{"compound": "Cu3BeO4", "space_group": "No. 131", "method": "hybrid DFT (HSE06)", "calculated band gap E_g [eV]": 2.49}
{"compound": "Be4P2Te", "space_group": "No. 137", "method": "hybrid DFT (HSE06)", "calculated band gap E_g [eV]": 1.30}
{"compound": "Fr4SnTe4", "space_group": "No. 114", "method": "r²SCAN+rVV10", "calculated band gap E_g [eV]": 1.74}
{"compound": "MnS", "space_group": "Ibam", "method": "hybrid DFT (HSE06)", "calculated band gap E_g [eV]": 3.04}
{"compound": "LiAg2F6", "space_group": "No. 15", "method": "hybrid DFT (HSE06)", "calculated band gap E_g [eV]": 1.04}
{"compound": "Ti18TaFeC20", "space_group": "I4/m", "method": "DFT (r2SCAN)", "calculated band gap E_g [eV]": 0.00}
{"compound": "AsF", "space_group": "P31", "method": "r²SCAN+rVV10", "calculated band gap E_g [eV]": 2.72}
{"compound": "V6ZnSn", "space_group": "No. 25", "system": "without spin polarization", "method": "DFT (r2SCAN)", "calculated band gap E_g [eV]": 0.00}
{"compound": "Ni2O(SO4)", "space_group": "No. 141", "method": "hybrid DFT (HSE06)", "calculated band gap E_g [eV]": 4.14}
{"compound": "V2O5", "space_group": "No. 9", "method": "hybrid DFT (HSE06)", "calculated band gap E_g [eV]": 2.97, "measured": "V2O5 (Pmmn): band gap = 2.2 eV"}
{"compound": "Z phase (CrTaN)", "method": "DFT-PBEsol", "calculated band gap E_g [eV]": 0.00}
{"compound": "NaCaSb", "space_group": "P4/nmm", "method": "DFT (r2SCAN)", "calculated band gap E_g [eV]": 1.41}
{"compound": "Hf4Zr3GeO16", "space_group": "P-4m2", "method": "hybrid DFT (HSE06)", "calculated band gap E_g [eV]": 5.55}
{"compound": "SrCu2O2", "space_group": "No. 141", "method": "hybrid DFT (HSE06)", "calculated band gap E_g [eV]": 3.12, "measured": "band gap = 3.3 eV (298 K)"}
{"compound": "apatite-type Sr5V3O12F", "method": "hybrid DFT (HSE06)", "calculated band gap E_g [eV]": 5.79}
{"compound": "Sn3Ge5", "space_group": "No. 40", "method": "DFT (r2SCAN)", "calculated band gap E_g [eV]": 0.00}
{"compound": "FeMo3O6", "space_group": "No. 45", "method": "r²SCAN+U", "calculated band gap E_g [eV]": 1.41}
{"compound": "KNa13LaTcSi4O20", "space_group": "P1", "method": "hybrid DFT (HSE06)", "calculated band gap E_g [eV]": 1.81}
{"compound": "LiOH·H2O", "space_group": "No. 12", "method": "r²SCAN+rVV10", "calculated band gap E_g [eV]": 5.47}
{"compound": "EuNb2V2", "space_group": "No. 14", "method": "DFT (r2SCAN)", "calculated band gap E_g [eV]": 0.00}
{"compound": "Bi2VO5", "space_group": "No. 60", "method": "hybrid DFT (HSE06)", "calculated band gap E_g [eV]": 2.13}
{"compound": "Sr5GeP2", "space_group": "No. 194", "method": "DFT (r2SCAN)", "calculated band gap E_g [eV]": 0.00}
{"compound": "CdGaAsO", "space_group": "P21/c", "method": "r²SCAN+rVV10", "calculated band gap E_g [eV]": 0.00}
{"compound": "Ag2AlIO6", "space_group": "No. 146", "method": "r²SCAN+rVV10", "calculated band gap E_g [eV]": 0.82}